Simulation summary

hydroxylated monoclinic ZrO₂(001) surface (7.5 bridging OH/nm²), surface Zr atom (bonded to 6 O, and to O of the adsorbate; 1.1 Å below the adsorbate-free surface's top heavy atom) beside the adsorbed product of the step O-HfCl3* + H2O → O-HfCl2(OH)* + HCl (earlier: HfCl4 binds at O-H and loses Cl as HCl), adsorbed at a surface density of 0.93 × 10¹⁴ per cm²
functional: r2SCAN ΔSCF on r2SCAN+rVV10 geometries
remark: its lab check passed, but had no case like this; its calibration, in a metal, may not carry over; the product may have lower forms; less sure for a transition metal in a compound
binding energy E_b of the zirconium 3d5/2 level with respect to the vacuum level of the surface without adsorbates (calibrated to one measured line): 186.86 eV